First-principles data

## Pd₂Si (Fm3̄m)
DFT (r2SCAN) results
density: 8.709 g/cm³
mean distance to the nearest neighbour: 2.462 Å
lattice constant a: 5.685 Å
shortest distance from Pd to another atom: 2.462 Å
experiment: Pd2Si (hexagonal): density 9.462 g/cm³ (large cell with 96 formula units, X-ray density)

## BaCd2AgSi (I4mm)
LDA (VWN) results
density of states within about 0.2 eV of the Fermi level: 0.377 states/eV per atom

## Li₂TeI₆ (R3̄)
r²SCAN+D3(BJ) results
formation energy: -1.0 eV/atom

## PtCu₃ (R3̄m)
DFT (LDA) results
computed band gap: 0.0 eV
experiment: PtCu3 (disordered fcc (A1), Fm-3m): band gap 0 eV (metallic, no gap)

## Au₂ZnSiTe₄ (I4̄)
TPSSh results
computed smallest direct gap: 0.496 eV

## CoPtSi₄ (P4/mmm)
SevenNet-0 (machine-learned potential) results
elastic constant C44: 1.70 GPa
Poisson's ratio (Hill average): 0.481
longitudinal speed of sound in a polycrystal: 4.700 km/s
transverse speed of sound in a polycrystal: 0.909 km/s
elastic Debye temperature: 126.9 K

## Zr₅Al (Cmmm)
DFT (r2SCAN) results
density: 6.121 g/cm³
mean distance to the nearest neighbour: 3.098 Å
lattice constant a: 4.426 Å
lattice constant b: 13.44 Å
lattice constant c: 4.407 Å
mean distance from the Zr site to its first shell of neighbours: 3.300 Å

## CsRb₂VO₄ (I4̄2m), P = 2.5 GPa
BLYP results
mean electronic relative permittivity: 2.972
long-wavelength refractive index (mean over directions): 1.724
birefringence (extraordinary less ordinary index): 0.000

## ErFe₂Si₂ (I4/mmm), biaxially strained by +1% in the (001) plane
hybrid DFT (HSE06) results
computed band gap: 0.0 eV

## CaNiCu₄ (P6̄m2)
DFT-PBEsol results
phonon-limited resistivity at 300 K: 7 μΩ cm

## K2Na2GeO4 (C2/m)
r²SCAN+D3(BJ) results
volume: 14 Å³/atom

## LiIrSSe (R3m)
DFT (r2SCAN) results
mean electron effective mass: 0.32 m_e